Relaxed structures from a DFT study of interstitial Li at the P core of the 90° Shockley partial in InP (F-43m)

They can include metastable forms and reference structures, such as a clean host or a free molecule. Learned potentials proposed many of the starting structures, and made any amorphous part.

The defect in the dipole's cell (In288LiP288, charge -1), relaxed in r2SCAN:
577
Lattice="20.4103 -20.5032 0.021 22.9027 20.5032 -0.0398 0 0 16.707" pbc="T T T"
P 11.413 -10.682 0.014
P 25.874 -10.647 0.004
In 21.088 -9.828 0.006
In 28.278 -9.805 0.001
P 21.127 -7.271 0.013
P 28.306 -7.257 0.016
In 8.953 -6.364 0.011
In 23.537 -6.407 0.014
In 30.704 -6.408 0.026
P 23.661 -3.854 0.022
P 30.772 -3.858 0.023
P 8.852 -3.811 0.01
P 16.477 -3.849 -0.001
In 18.924 -2.996 0.009
In 26.065 -2.975 0.013
P 19.342 -0.461 0.003
In 8.184 0.41 0.032
In 21.746 0.43 -0.004
P 36.881 2.937 -0.022
P 22.06 2.98 0.008
P 14.996 3.104 -0.01
In 24.479 3.845 0.02
In 17.373 3.893 0.006
P 31.881 6.313 0.039
P 17.44 6.435 0.01
P 24.599 6.408 -0.002
In 34.299 7.232 -0.019
In 19.829 7.277 0.004
In 27.01 7.268 0.024
P 12.645 9.796 -0.012
P 19.842 9.827 -0.001
P 27.055 9.827 -0.014
In 15.04 10.627 0.028
In 22.233 10.694 -0.011
In 29.472 10.691 0.008
P 22.185 13.25 -0.03
P 29.441 13.25 -0.024
In 17.391 14.022 -0.017
In 24.585 14.109 -0.03
P 3.54 -0.438 0.057
P 26.364 -0.435 0.057
P 29.322 2.935 0.052
In 31.81 3.704 0.088
P 15.008 13.17 0.069
In 33.172 -3.079 0.228
In 14.534 0.593 0.204
P 33.911 -0.603 0.789
In 12.046 0.599 1.468
P 35.973 -0.634 1.691
P 12.749 -3.722 1.93
In 12.673 -6.299 2.028
P 29.941 -0.473 2.044
In 40.889 0.45 2.024
P 11.418 3.041 2.019
In 6.753 3.902 2.031
In 9.064 7.289 2.035
P 20.855 16.635 2.037
In 23.237 17.509 2.036
P 22.874 20.056 2.037
P 17.631 -17.507 2.071
In 20.038 -16.645 2.083
P 19.914 -14.092 2.086
P 27.081 -14.056 2.07
In 15.024 -13.274 2.087
In 22.321 -13.238 2.09
P 15.032 -10.694 2.088
P 22.287 -10.683 2.092
P 29.448 -10.675 2.085
In 31.859 -9.891 2.092
In 10.215 -9.765 2.107
In 17.461 -9.83 2.094
In 24.687 -9.816 2.096
P 31.843 -7.359 2.095
P 17.51 -7.265 2.104
P 24.721 -7.264 2.099
P 10.231 -7.179 2.096
In 19.937 -6.413 2.104
In 27.124 -6.411 2.099
P 20.076 -3.854 2.117
P 27.22 -3.859 2.097
P 5.227 -3.813 2.095
In 36.507 -3.139 2.062
In 22.5 -2.98 2.111
In 29.62 -3.019 2.103
In 7.649 -2.91 2.136
In 15.277 -2.933 2.066
P 15.891 -0.446 2.125
P 22.823 -0.431 2.132
In 4.788 0.435 2.123
In 18.265 0.415 2.122
In 25.231 0.458 2.122
P 4.391 2.98 2.065
P 18.5 2.972 2.094
P 25.673 2.998 2.114
In 35.522 3.706 2.051
In 20.893 3.843 2.103
In 28.132 3.836 2.122
In 13.781 3.942 2.054
P 35.502 6.309 2.056
P 21.008 6.402 2.091
P 28.231 6.407 2.104
P 13.837 6.475 2.088
In 30.674 7.229 2.121
In 16.244 7.256 2.098
In 23.406 7.276 2.092
P 16.247 9.799 2.108
P 23.438 9.836 2.077
P 30.707 9.815 2.086
In 18.636 10.656 2.089
In 25.845 10.697 2.078
P 18.593 13.205 2.077
P 25.815 13.258 2.059
In 20.974 14.082 2.063
In 28.228 14.132 2.067
In 34.225 -6.535 2.199
P 33.013 2.858 2.219
P 7.241 -0.373 2.251
P 34.162 -4 2.354
In 32.291 0.375 2.539
P 12.31 -0.419 3.858
In 37.104 0.421 3.906
P 39.591 -0.436 4.021
In 11.644 -2.884 4.09
In 1.153 0.438 4.142
In 28.814 0.409 4.111
P 14.915 2.97 4.129
P 36.85 2.966 4.111
P 7.871 3.108 4.143
In 39.287 3.835 4.107
In 10.261 3.945 4.118
P 10.253 6.485 4.127
In 34.304 7.231 4.147
P 29.51 13.318 4.148
In 24.58 14.09 4.147
P 24.451 16.645 4.127
In 19.645 17.526 4.103
P 21.232 -17.516 4.17
In 23.63 -16.656 4.179
P 16.278 -14.106 4.167
P 23.507 -14.103 4.179
In 18.698 -13.248 4.173
In 25.902 -13.245 4.176
P 11.419 -10.683 4.185
P 18.678 -10.688 4.177
P 25.855 -10.696 4.182
In 28.252 -9.865 4.179
In 13.834 -9.771 4.167
In 21.093 -9.831 4.18
P 21.141 -7.274 4.185
P 28.248 -7.328 4.188
P 13.857 -7.187 4.151
In 30.663 -6.589 4.192
In 16.308 -6.37 4.189
In 23.548 -6.403 4.185
In 9.031 -6.234 4.186
P 30.629 -4.071 4.175
P 37.714 -3.908 4.157
P 16.419 -3.808 4.202
P 23.682 -3.848 4.191
P 9.066 -3.629 4.195
In 3.947 -2.987 4.174
In 18.887 -2.975 4.202
In 26.091 -2.984 4.185
P 3.553 -0.445 4.17
P 26.413 -0.434 4.19
In 14.706 0.398 4.202
In 21.717 0.438 4.247
P 29.34 2.944 4.213
P 22.066 2.987 4.197
In 17.307 3.82 4.174
In 24.481 3.867 4.194
P 31.877 6.339 4.224
P 17.412 6.377 4.182
P 24.608 6.43 4.184
In 19.806 7.241 4.179
In 12.651 7.292 4.176
In 27.024 7.295 4.184
P 12.639 9.829 4.18
P 19.833 9.796 4.171
P 27.078 9.862 4.168
In 15.051 10.609 4.201
In 22.224 10.672 4.167
In 29.501 10.738 4.162
P 15.033 13.144 4.235
P 22.182 13.229 4.15
In 17.396 14.042 4.164
P 19.303 -0.439 4.273
In 31.839 3.748 4.304
In 32.923 -3.132 4.434
In 8.36 0.593 4.381
P 32.244 -0.642 5.06
In 10.842 0.592 5.657
P 30.205 -0.627 5.998
P 36.179 -0.503 6.05
In 40.832 0.432 6.116
P 17.604 -17.518 6.238
P 15.056 -10.656 6.25
In 36.516 -3.053 6.226
P 11.425 3.04 6.182
In 35.64 3.834 6.244
In 13.815 3.86 6.232
P 13.83 6.415 6.247
P 35.562 6.4 6.232
In 9.065 7.285 6.229
P 18.601 13.191 6.24
P 25.805 13.244 6.239
In 20.974 14.092 6.23
In 28.218 14.11 6.23
P 20.849 16.651 6.193
In 23.232 17.524 6.207
P 22.864 20.074 6.177
In 20.02 -16.66 6.255
P 19.904 -14.102 6.265
P 27.081 -14.061 6.279
In 15.076 -13.224 6.256
In 22.313 -13.247 6.269
P 22.28 -10.689 6.272
P 29.449 -10.674 6.272
In 31.854 -9.87 6.297
In 10.219 -9.762 6.269
In 17.484 -9.814 6.264
In 24.68 -9.822 6.268
P 17.532 -7.256 6.261
P 24.713 -7.27 6.277
P 31.844 -7.333 6.308
P 10.231 -7.177 6.272
In 34.242 -6.542 6.337
In 19.959 -6.405 6.273
In 27.119 -6.438 6.282
In 12.672 -6.3 6.263
P 20.107 -3.851 6.274
P 27.199 -3.886 6.286
P 5.206 -3.842 6.255
P 12.737 -3.717 6.273
In 29.601 -3.12 6.26
In 22.535 -2.979 6.286
In 7.616 -2.918 6.261
In 15.242 -2.915 6.313
P 6.995 -0.432 6.315
P 22.934 -0.438 6.299
In 4.63 0.429 6.294
In 18.088 0.43 6.346
In 25.346 0.452 6.305
P 4.381 2.986 6.255
P 18.471 2.973 6.275
P 25.679 3.003 6.282
In 20.875 3.84 6.277
In 28.12 3.846 6.266
In 6.754 3.893 6.259
P 20.997 6.401 6.273
P 28.232 6.413 6.274
In 16.229 7.232 6.268
In 23.398 7.271 6.27
In 30.662 7.274 6.275
P 16.247 9.776 6.281
P 23.433 9.83 6.26
P 30.701 9.846 6.255
In 18.635 10.642 6.255
In 25.841 10.686 6.255
P 34.205 -4.003 6.414
P 15.631 -0.377 6.435
P 33.224 2.93 6.385
In 33.885 0.44 6.687
P 10.571 -0.435 8.032
In 37.383 0.395 8.108
P 39.771 -0.456 8.249
P 21.217 -17.519 8.347
In 13.85 -9.796 8.345
P 13.897 -7.228 8.326
P 37.722 -3.943 8.292
In 11.269 -2.901 8.262
P 26.645 -0.432 8.306
In 1.113 0.429 8.343
In 29.149 0.397 8.289
P 36.888 2.931 8.308
P 7.928 2.985 8.325
P 29.402 2.959 8.31
P 14.992 3.107 8.346
In 39.296 3.849 8.302
In 10.288 3.9 8.282
P 10.25 6.445 8.31
P 31.896 6.365 8.345
In 12.65 7.256 8.336
In 34.322 7.257 8.321
In 22.229 10.7 8.342
In 29.472 10.695 8.341
P 22.183 13.255 8.327
P 29.44 13.253 8.329
In 17.397 14.014 8.322
In 24.584 14.112 8.322
P 24.46 16.666 8.301
In 19.656 17.491 8.288
In 23.613 -16.654 8.358
P 16.282 -14.092 8.35
P 23.511 -14.095 8.358
In 18.703 -13.237 8.356
In 25.895 -13.193 8.352
P 11.422 -10.663 8.362
P 18.679 -10.675 8.358
P 25.875 -10.645 8.358
In 21.096 -9.82 8.362
In 28.279 -9.804 8.358
P 21.145 -7.261 8.367
P 28.308 -7.253 8.373
In 8.953 -6.363 8.362
In 16.34 -6.395 8.355
In 23.558 -6.394 8.371
In 30.712 -6.417 8.394
P 30.784 -3.855 8.39
P 8.851 -3.809 8.366
P 16.486 -3.842 8.355
P 23.711 -3.834 8.375
In 3.967 -2.974 8.35
In 18.935 -2.988 8.37
In 26.129 -2.965 8.386
P 19.358 -0.453 8.368
P 3.538 -0.438 8.414
In 8.183 0.41 8.388
In 21.768 0.433 8.373
P 22.063 2.986 8.366
In 31.877 3.78 8.422
In 17.367 3.901 8.365
In 24.48 3.855 8.364
P 17.435 6.442 8.365
P 24.598 6.415 8.367
In 19.823 7.284 8.357
In 27.012 7.267 8.351
P 12.641 9.797 8.353
P 19.838 9.833 8.354
P 27.056 9.826 8.354
In 15.047 10.599 8.368
P 15.023 13.136 8.395
In 33.205 -3.12 8.571
In 14.525 0.597 8.564
P 34.005 -0.653 9.055
In 12.041 0.601 9.826
P 36.033 -0.66 10.007
P 12.752 -3.717 10.284
P 17.623 -17.509 10.425
In 20.032 -16.647 10.438
P 19.914 -14.092 10.442
P 27.081 -14.054 10.425
In 15.037 -13.261 10.442
In 22.321 -13.234 10.446
P 15.042 -10.682 10.441
P 22.293 -10.678 10.447
P 29.444 -10.671 10.443
In 17.471 -9.821 10.449
P 10.234 -7.171 10.45
In 12.677 -6.294 10.381
In 36.545 -3.168 10.395
In 15.279 -2.929 10.419
P 22.962 -0.429 10.448
In 25.428 0.414 10.419
In 40.853 0.444 10.372
P 4.39 2.981 10.42
P 11.415 3.043 10.375
P 18.5 2.979 10.45
P 25.695 2.977 10.44
In 28.151 3.744 10.408
In 35.561 3.725 10.395
In 6.752 3.904 10.386
In 13.778 3.944 10.41
P 35.514 6.326 10.401
P 20.996 6.41 10.447
P 13.835 6.477 10.444
In 9.062 7.293 10.391
In 23.39 7.285 10.443
In 30.717 7.281 10.416
P 23.431 9.843 10.435
P 30.711 9.845 10.434
In 18.629 10.662 10.442
In 25.835 10.71 10.427
P 18.585 13.211 10.43
P 25.811 13.267 10.416
In 20.966 14.089 10.416
In 28.227 14.132 10.421
P 20.843 16.642 10.389
In 23.226 17.514 10.388
P 22.85 20.059 10.386
In 31.849 -9.876 10.457
In 10.229 -9.753 10.456
In 24.694 -9.806 10.452
P 17.524 -7.256 10.457
P 24.738 -7.252 10.456
P 31.833 -7.342 10.476
In 34.242 -6.599 10.527
In 19.954 -6.403 10.458
In 27.141 -6.388 10.463
P 5.224 -3.813 10.451
P 20.109 -3.844 10.467
P 27.279 -3.833 10.47
In 22.542 -2.971 10.463
In 29.695 -2.986 10.513
In 7.646 -2.91 10.491
P 15.892 -0.441 10.477
P 30.134 -0.444 10.45
In 4.785 0.435 10.48
In 18.264 0.422 10.475
P 33.07 2.913 10.524
In 20.892 3.852 10.456
P 28.256 6.373 10.458
In 16.24 7.261 10.455
P 16.243 9.802 10.467
P 34.229 -4.087 10.639
P 7.238 -0.373 10.607
In 32.578 0.398 10.852
P 12.309 -0.419 12.213
In 37.051 0.391 12.292
In 11.643 -2.884 12.443
P 39.564 -0.438 12.377
P 21.228 -17.516 12.524
In 23.627 -16.653 12.533
P 16.272 -14.115 12.523
P 23.51 -14.099 12.533
In 18.693 -13.251 12.529
In 25.904 -13.235 12.531
P 11.417 -10.681 12.539
P 18.68 -10.69 12.531
P 25.864 -10.683 12.538
In 13.838 -9.77 12.52
In 21.096 -9.828 12.536
In 28.26 -9.837 12.536
P 21.151 -7.27 12.539
P 13.859 -7.186 12.503
In 16.312 -6.368 12.539
In 23.56 -6.394 12.544
In 9.032 -6.234 12.542
P 37.708 -3.909 12.525
P 16.427 -3.805 12.55
P 23.715 -3.84 12.546
P 9.065 -3.63 12.549
In 3.939 -2.986 12.529
In 18.897 -2.971 12.543
P 3.54 -0.444 12.522
P 26.532 -0.427 12.543
In 1.135 0.436 12.494
In 21.771 0.428 12.545
P 36.837 2.948 12.472
P 14.915 2.971 12.482
P 22.082 2.983 12.534
P 7.87 3.109 12.497
In 17.305 3.826 12.529
In 24.503 3.845 12.534
In 39.274 3.821 12.466
In 10.259 3.947 12.473
Li 29.437 5.496 12.548
P 17.404 6.384 12.541
P 24.592 6.414 12.527
P 10.253 6.487 12.481
In 19.796 7.249 12.535
In 34.328 7.236 12.501
In 12.649 7.296 12.53
In 26.975 7.321 12.526
P 12.638 9.832 12.535
P 19.824 9.804 12.527
P 27.075 9.873 12.515
In 22.215 10.681 12.523
In 29.503 10.738 12.521
P 22.173 13.236 12.505
P 29.51 13.316 12.503
In 17.387 14.044 12.522
In 24.571 14.098 12.502
P 24.44 16.651 12.482
In 19.635 17.528 12.462
P 28.265 -7.298 12.551
In 30.661 -6.481 12.566
P 30.717 -3.966 12.6
In 26.133 -2.969 12.567
P 19.341 -0.438 12.6
In 29.015 0.33 12.644
In 14.705 0.399 12.554
P 29.38 2.962 12.574
P 31.867 6.329 12.579
In 15.049 10.613 12.566
P 15.025 13.145 12.604
In 33.096 -3.082 12.688
In 8.361 0.593 12.735
In 31.934 3.683 12.674
P 32.58 -0.682 13.069
In 10.842 0.593 14.011
P 36.245 -0.502 14.502
In 40.807 0.424 14.478
P 11.426 3.041 14.535
P 22.848 20.075 14.533
P 17.596 -17.522 14.598
In 20.013 -16.664 14.609
P 19.903 -14.104 14.618
P 27.082 -14.059 14.632
In 15.061 -13.235 14.609
In 22.312 -13.245 14.622
P 15.048 -10.666 14.604
P 22.284 -10.687 14.626
P 29.451 -10.669 14.624
In 31.852 -9.853 14.645
In 10.227 -9.761 14.632
In 17.477 -9.821 14.616
In 24.685 -9.811 14.622
P 17.526 -7.262 14.613
P 24.725 -7.259 14.635
P 10.232 -7.178 14.627
In 19.953 -6.41 14.622
In 27.128 -6.394 14.639
In 12.674 -6.3 14.616
P 20.097 -3.857 14.62
P 5.205 -3.844 14.606
P 12.739 -3.718 14.624
In 22.524 -2.987 14.625
In 36.519 -3.049 14.61
In 7.615 -2.918 14.614
In 29.633 -2.888 14.646
P 22.915 -0.446 14.627
In 4.627 0.429 14.642
In 25.331 0.423 14.619
P 4.381 2.986 14.606
P 18.478 2.97 14.62
P 25.668 2.982 14.634
In 20.885 3.831 14.618
In 35.62 3.804 14.611
In 6.754 3.896 14.612
In 13.817 3.859 14.585
P 13.831 6.415 14.599
P 20.993 6.394 14.62
P 28.237 6.405 14.609
P 35.544 6.378 14.593
In 16.227 7.242 14.631
In 9.065 7.29 14.581
In 23.391 7.267 14.621
P 16.242 9.787 14.65
P 23.43 9.826 14.607
P 30.705 9.855 14.618
In 18.63 10.648 14.616
In 25.834 10.692 14.609
P 18.592 13.197 14.602
P 25.802 13.248 14.587
In 20.966 14.097 14.589
In 28.217 14.108 14.585
P 20.836 16.655 14.557
In 23.221 17.526 14.566
P 31.843 -7.319 14.655
In 34.236 -6.51 14.706
P 27.256 -3.85 14.661
In 15.245 -2.916 14.66
P 6.993 -0.432 14.666
P 30.197 -0.43 14.727
In 18.105 0.425 14.674
In 28.109 3.788 14.696
In 30.701 7.295 14.7
P 34.203 -3.982 14.786
P 15.644 -0.379 14.778
P 33.216 2.877 14.777
In 33.857 0.345 14.947
P 10.572 -0.436 16.384
In 37.399 0.408 16.536
In 11.27 -2.903 16.614
P 39.783 -0.455 16.636
In 28.8 0.371 16.621
In 10.289 3.9 16.634
P 21.217 -17.521 16.698
In 23.613 -16.655 16.709
P 16.276 -14.093 16.703
P 23.511 -14.096 16.71
In 18.697 -13.24 16.707
In 25.894 -13.194 16.704
P 18.672 -10.681 16.71
In 13.84 -9.809 16.701
P 13.89 -7.238 16.68
In 16.332 -6.402 16.707
P 37.71 -3.938 16.684
In 3.967 -2.975 16.701
In 1.115 0.428 16.691
P 7.93 2.985 16.676
In 39.289 3.851 16.662
P 10.252 6.446 16.661
In 12.653 7.256 16.686
P 24.461 16.663 16.651
In 19.647 17.491 16.661
